Within HSE06, CrRh4CuGa2 (P4/mmm) (at 7.5 GPa) is found to have a calculated band gap of 0.00 eV.
Within rev-vdW-DF2, GaBNAs (P-6m2) (ε_biax = -3% in the (0001) plane) is found to have a volume of 15.4 Å³ per atom.
Li2ZnSiSe2S2 (C2) was studied in GGA-PBEsol, where its static permittivity equals 8.0.
C54 TiGe2 (Fddd) (-0.5% biaxial strain in the (001) plane) was studied in GGA-PBEsol, where its lowest optical phonon at the zone centre (negative if imaginary) equals 96.57 cm⁻¹.